Calculated properties

r²SCAN+rVV10 run on amorphous Ga2O3, reaction Ga-O + H2S → Ga-SH + H-O of one molecule with one Ga-O bond, at one 2.01 Å bond picked as typical, with the attacked Ga bonded to 6 O, and the leaving O to 3 Ga at angles of 107° and 131° to the bond, at the transition state (remark: a learned potential made the glass; other bonds change too) finished: net atomic charge on the attacked Ga (Bader) = 1.93 e, Bader charge on the leaving O atom = -1.26 e, net Bader charge on the reacting molecule's S = -0.23 e, QTAIM charge of the transferred H atom = 0.19 e